DFT results

amorphous SiO₂ with 4.1 Si-CH₃ groups/nm², surface C atom (bonded to 3 H; 1.3 Å below the adsorbate-free surface's top heavy atom) beside reacted atomic Cl (bonded to the surface, from which CH3 came loose), adsorbate coverage of 0.69 per nm² by r2SCAN on r2SCAN+rVV10 geometries (remark: one small patch, and a learned potential made the glass; other products may be lower) => ground-state Bader charge of C -0.15 e, C Bader charge (core-hole state, incl. hole charge) -0.84 e, ground-state spin moment on the carbon atom 0.49 μ_B, C local spin moment in the core-ionized state 0.63 μ_B